Bi2MnRuO8 (Cmmm) by r2SCAN+U → intraband plasma frequency 1.47 eV, r.m.s. Fermi speed 2.56 ×10⁵ m/s, figure of merit ρ0λ 67.1 ×10⁻¹⁶ Ω m², ωp,min 1.12 eV, plasma frequency along the direction where it is highest 1.79 eV, ρ × λ (best axis) 47.3 ×10⁻¹⁶ Ω m²
GaUBr5 (C2/c) by r2SCAN+U → formation energy from the elements -1.27 eV atom⁻¹
RbTl₂MnCl₆ (No. 14) by r2SCAN+U+rVV10 → mean Mn spin magnetic moment including the spin polarization it induces 4 μ_B
AgAu7Ga3 (C2/m) by r2SCAN → ρλ along the worst axis 16.1 ×10⁻¹⁶ Ω m²
Sc₂CoAl₃ (No. 194) by r2SCAN → paramagnetic Curie temperature θp 20 K
CaMg2Zn (P4/nmm) by r2SCAN → CIE L* 93, CIE 1976 a* coordinate -2, color parameter b* 4, CIELAB chroma 5
CaAu₂P (No. 8) by r2SCAN → unscreened Drude ħω_p 3.48 eV, smallest principal value of unscreened ħω_p 2.69 eV, lowest-energy plasmon 11.64 eV, solar absorptivity of the opaque material 61 %, visible light transmittance of a 10 nm film 49 %, hyperbolic window width 0.07 eV
PuS₂O₉ (No. 2) by HSE06 → computed direct band gap 3.38 eV
Na₂LiTaSe₄ (No. 111) by r2SCAN+rVV10 → electron density-of-states effective mass 2.0 m0, Nc at 300 K 7.2e+19 per cm³, energy difference between the first and second conduction bands 0.01 eV, hole effective mass mh* 2.9 m0, hole DOS effective mass 4.3 m0, effective density of states at the valence band edge at 300 K 2.2e+20 per cm³
LaSc₅Al₃ (No. 193) by r2SCAN → volume 22.7 Å³/atom
VAsO₂Cl (No. 11) by r2SCAN+U → electric field gradient (EFG) Vzz at vanadium nuclei -1.66 ×10²¹ V/m², asymmetry parameter of the electric field gradient at V 0.95, V NQCC (absolute value) 2.08 MHz, highest V NQR frequency 0.403 MHz, electric field gradient (EFG) Vzz at arsenic nuclei -24.4 ×10²¹ V/m², asymmetry parameter of the electric field gradient at As 0.41
YScAs₂ (No. 123) by r2SCAN → Re(ε) at 633 nm 8.5, imaginary part of the dielectric constant at a wavelength of 633 nm 13
La2Pd3ZnGe4 (P-4m2) by r2SCAN (remark: metallic, and in good metals electrons carry most of the heat) → bulk-to-shear modulus ratio 2.68, P-wave velocity VP 4.48 km/s, transverse speed of sound 2.24 km/s, average sound velocity 2.51 km/s, Debye temperature (ΘD) 278 K, minimum lattice thermal conductivity κ_min 0.69 W m-1 K-1
SrYAgSe₃ (No. 63) by r2SCAN+rVV10 → band gap pressure coefficient -30.1 meV/GPa, computed ∂Eg/∂(ln V) 1.55 eV, computed dE_g^dir/d ln V 0.55 eV, bulk modulus under hydrostatic loading 51.7 GPa
NaAlI₄ (No. 62) by r2SCAN+rVV10 → NN Al–I separation 2.53 angstrom, NN Na–I separation 3.16 angstrom
ψ-Au₃In₂ by r2SCAN → DOS(EF) 0.26 per eV per atom